DFT results

r2SCAN+rVV10+SOC predicts that LuGaSn2 (P4/nmm) has a mean density of states in a window of roughly ±0.2 eV centred on E_F of 0.360 states/eV per atom.
GGA-PBEsol gives Co2HfSi2 (I4/mmm) (uniaxial strain ∥ [110]: +1%) a mean density of states in a window of roughly ±0.2 eV centred on E_F of 0.531 states/eV per atom, a strain energy of 1.329 meV/atom and a uniaxial stress σ (positive in tension) of 2.965 GPa.
HSE03 predicts that Lu4Co2NiZn (R-3m) has a mean density of states in a window of roughly ±0.2 eV centred on E_F of 0.600 states/eV per atom.
r2SCAN meta-GGA predicts that CuMoFe2Pt4 (P4/mmm) (+1.5% biaxial (001) strain at constant perpendicular cell length) has a mean density of states in a window of roughly ±0.2 eV centred on E_F of 0.565 states/eV per atom, a spin polarization near the Fermi level of -22.35 %, a maximum local spin moment of 3.315 Bohr magnetons, a strain energy of 9.795 meV/atom and an average in-plane stress (tensile positive) of 7.197 GPa.
HISS predicts that Cr2CdC (R3m) (on the lattice of Cr2AlC) has a mean density of states in a window of roughly ±0.2 eV centred on E_F of 0.629 states/eV per atom and an average electron speed at the Fermi level of 2.822 10⁵ m/s.
BEEF-vdW gives Zr3Fe2Cu (Cmmm) a mean density of states in a window of roughly ±0.2 eV centred on E_F of 0.693 states/eV per atom.
rVV10 gives Sn3Te4 (R-3m) (+1.5% biaxial strain in the (0001) plane) a mean density of states in a window of roughly ±0.2 eV centred on E_F of 0.376 states/eV per atom, a strain energy of 2.819 meV/atom and an average in-plane stress (tensile positive) of 0.850 GPa.
MS-B86bl gives Y2Hg2In (P4/mbm) a mean density of states in a window of roughly ±0.2 eV centred on E_F of 0.592 states/eV per atom.
r2SCAN meta-GGA gives CrFeRhGe (F-43m) a mean density of states in a window of roughly ±0.2 eV centred on E_F of 0.698 states/eV per atom, an average electron speed at the Fermi level of 1.935 10⁵ m/s, a spin polarization near the Fermi level of 82.70 % and a maximum local spin moment of 2.296 Bohr magnetons.
HSE06 hybrid DFT gives body-centered cubic vanadium metal (+2.25% [111] uniaxial strain, lateral dimensions fixed) a mean density of states in a window of roughly ±0.2 eV centred on E_F of 1.336 states/eV per atom, an average electron speed at the Fermi level of 5.131 10⁵ m/s, a strain energy of 3.408 meV/atom and a uniaxial stress σ (positive in tension) of 4.252 GPa.
GGA-PBEsol predicts that Ti5Mo4Al (P4/mmm) has a mean density of states in a window of roughly ±0.2 eV centred on E_F of 1.334 states/eV per atom.
GGA-PBEsol gives PtCo2PdNi4 (Pmmm) (uniaxial strain ∥ [100]: -0.5%) a mean density of states in a window of roughly ±0.2 eV centred on E_F of 1.442 states/eV per atom, a spin polarization near the Fermi level of -75.90 %, a maximum local spin moment of 1.783 Bohr magnetons, a strain energy of 0.154 meV/atom and a uniaxial stress σ (positive in tension) of -0.838 GPa.
DFT-LDA gives Ag2NiAu (P4/mmm) (remark: doubtful: the average over energy may be far from the value at the Fermi level itself, and can even change the other way) a mean density of states in a window of roughly ±0.2 eV centred on E_F of 0.591 states/eV per atom.
GGA-PBEsol gives La4Ir3Ge (Pmm2) (at a pressure of 6 GPa) a mean density of states in a window of roughly ±0.2 eV centred on E_F of 0.537 states/eV per atom.
LDA+SOC predicts that SbInPAs (R3m) (at 2 GPa) has a mean density of states in a window of roughly ±0.2 eV centred on E_F of 0.215 states/eV per atom and an average electron speed at the Fermi level of 4.999 10⁵ m/s.
vdW-DF2 gives ScZrBi (I4/mmm) (under biaxial strain of -1.5% in the (110) plane) a mean density of states in a window of roughly ±0.2 eV centred on E_F of 1.306 states/eV per atom, a strain energy of 4.760 meV/atom and an average in-plane stress (tensile positive) of -1.979 GPa.